Cu segregated at the Σ9 (114)[1-10] symmetric tilt grain boundary in fcc Rh, Γ = 1/1.23 atoms/nm²; RPBE (remark: the same calculation in r2SCAN missed its lab check); lowest segregation energy, referenced to a substitutional site in bulk Rh (negative values favour segregation) -0.22 eV